First-principles data

r2SCAN+rVV10 predicts that Pm-3m Fe4N(110) on Fm-3m Fe3Si(110) has a W_sep of 3.71 J m⁻², a shortest film–substrate distance of 2.31 Å and a Φ(Fe4N) − Φ(Fe3Si) of -0.677 eV.

r2SCAN+rVV10 with HSE06 band edges predicts that tetragonal BaTiO3(100) deposited on BiCuS2(001) has a valence band offset E_v(BaTiO3) − E_v(BiCuS2) of 0.00677 eV and a conduction band offset E_c(BaTiO3) − E_c(BiCuS2) of 2.09 eV.

r2SCAN+rVV10 predicts that the BaO-terminated cubic perovskite-structured BaZrO3(001)–Pd(111) interface (remark: this method failed a lab check: a work of adhesion's change between two substrates) has a W_sep of 1.02 J m⁻², a W_adh (upper limit 2 × metal surface energy) of 1.02 J m⁻² and a contact angle (CA) of 117 °.

r2SCAN+rVV10 predicts that Zr(0001) on Hf-ended SrHfO3(010) (orthorhombic perovskite structure) (remark: this method failed a lab check: a work of adhesion's change between two substrates) has a W_sep of 1.95 J m⁻², a W_adh (upper limit 2 × metal surface energy) of 1.95 J m⁻² and a contact angle (CA) of 90.1 °.

r2SCAN+rVV10 predicts that an Ag(111)/TeO2(101) junction has a shortest film–substrate distance of 2.45 Å and an interface dipole Δ of 0.290 eV.

r2SCAN+rVV10 with HSE06 band edges gives F-43m ZnSe(100) on Pbam PbZrO3(001), fit 2 a valence band offset E_v(ZnSe) − E_v(PbZrO3) of 0.721 eV and a conduction band offset E_c(ZnSe) − E_c(PbZrO3) of -0.471 eV.

r2SCAN+rVV10 predicts that Fm-3m GeTe(100) on P63/mmc Li3P(0001), fit 4 has a W_sep of 0.541 J m⁻², a shortest film–substrate distance of 2.38 Å and an interface dipole Δ of 1.26 eV.

r2SCAN+rVV10 with HSE06 band edges gives RbHgF3(110) deposited on CuGaSe2(110) a valence band offset E_v(RbHgF3) − E_v(CuGaSe2) of -1.56 eV and a conduction band offset E_c(RbHgF3) − E_c(CuGaSe2) of -0.698 eV.

r2SCAN+rVV10 predicts that a Xe(110)/AgInSe2(110) junction has a W_sep of 0.213 J m⁻², a shortest film–substrate distance of 3.59 Å and an interface dipole Δ of -0.427 eV.

HSE06 with spin–orbit coupling gives Ge/Al0.25In0.75P, coherently strained to (110)-oriented GaAs a valence band offset E_v(Ge) − E_v(Al0.25In0.75P) of 0.991 eV, a calculated E_g(Ge) of 0.711 eV and a calculated E_g(Al0.25In0.75P) of 1.93 eV.

r2SCAN+rVV10 gives Fm-3m Ag(100) on I41/a BaMoO4(001) (remark: this method failed a lab check: work of separation) a W_sep of 0.549 J m⁻².

r2SCAN+rVV10 with HSE06 band edges predicts that SiGe(110) deposited on NbRuSb(110) has a valence band offset E_v(SiGe) − E_v(NbRuSb) of 0.660 eV and a conduction band offset E_c(SiGe) − E_c(NbRuSb) of 0.675 eV.

r2SCAN+rVV10 with HSE06 band edges gives P63/mmc Cr2AlC(0001) on P63mc CdS(0001)A (remark: this method failed a lab check: a barrier's change between two metals on one substrate) an n-type Schottky barrier height of 0.432 eV and a p-type Schottky barrier height of 1.76 eV.

r2SCAN+rVV10 gives a B6As(10-11)/Cu2O(110) junction, coincidence cell 3 a W_sep of 1.34 J m⁻², a shortest film–substrate distance of 2.04 Å and an interface dipole Δ of 0.733 eV.

r2SCAN+rVV10 predicts that Pm-3m NbIr3(111) on P6/mmm TiB2(0001) has a W_sep of 6.01 J m⁻², a shortest film–substrate distance of 2.28 Å and a Φ(NbIr3) − Φ(TiB2) of -0.785 eV.

r2SCAN+rVV10 predicts that a KNdTe2(0001)/ScTaO4(010) junction has a W_sep of 0.269 J m⁻², a shortest film–substrate distance of 2.78 Å and an interface dipole Δ of -0.676 eV.